Q: What does DFT (PBEsol) give for AuCd₂AlSe₄ (I-42m) (remark: without LO-TO splitting)?
A: The highest phonon wavenumber at q = 0 (without LO–TO splitting) is 336 cm-1.

Q: What does SOGGA give for ordered ScSe₀.₅S₀.₅ (R-3m) (remark: without LO-TO splitting)?
A: The highest phonon wavenumber at q = 0 (without LO–TO splitting) is 362 cm-1.

Task: estimate the MACE-MPA-0 (machine-learned potential) result for Pt₂P₃N (P2₁) (remark: without LO-TO splitting).
Answer: highest phonon wavenumber at q = 0 (without LO–TO splitting) 571 cm-1

Q: What does DFT-LDA give for ordered In₀.₅Ga₀.₂₅Al₀.₂₅S (I-4) (remark: without LO-TO splitting)?
A: The highest phonon wavenumber at q = 0 (without LO–TO splitting) is 448 cm-1.

Task: estimate the DFT-LDA result for Mg2Zn2S3Te (P3m1) (remark: without LO-TO splitting).
Answer: highest phonon wavenumber at q = 0 (without LO–TO splitting) 399 cm-1

Q: What does MACE-MPA-0 (machine-learned potential) give for Mg₄Se₃O (P-43m) (remark: without LO-TO splitting)?
A: The highest phonon wavenumber at q = 0 (without LO–TO splitting) is 384 cm-1.

Q: What does hybrid DFT (HSE06) give for WRu₃Al₂ (P4/mmm) (biaxial ε∥ = -2%, (100) plane) (remark: without LO-TO splitting)?
A: The highest phonon wavenumber at q = 0 (without LO–TO splitting) is 423 cm-1.

Q: What does hybrid DFT (HSE06) give for HfAgPtZn (I-4m2) (remark: without LO-TO splitting)?
A: The highest phonon wavenumber at q = 0 (without LO–TO splitting) is 152 cm-1.